| compound | symmetry | case | theory | E$_{f}$ [eV] |
|---|---|---|---|---|
| KNbO$_{3}$ (potassium niobate) | Amm2 | point defect F$_{\mathrm{i}}^{0}$, 30-atom host supercell, chemical potentials taken from the elemental phases | DFT (r2SCAN) | 0.55 |